According to DFT (r2SCAN), Mo$_2$MnGaN in P4/mmm, #123 has a quadrupole coupling size (Mn) of 54.4 MHz, a highest NQR line (Mn) of 16.3 MHz, a field gradient Vzz (Ga) of -3.08 ×10²¹ V/m², a field gradient's asymmetry (Ga) of 0.00, a quadrupole coupling size (Ga) of 12.7 MHz and a highest NQR line (Ga) of 6.36 MHz. According to DFT (r2SCAN), Ca$_2$RuAl$_3$ in P6$_3$/mmc, #194 has a quadrupole coupling size (Ru) of 58.5 MHz, a highest NQR line (Ru) of 17.5 MHz, a field gradient Vzz (Al) of -2.78 ×10²¹ V/m², a field gradient's asymmetry (Al) of 0.48, a quadrupole coupling size (Al) of 9.86 MHz and a highest NQR line (Al) of 2.84 MHz.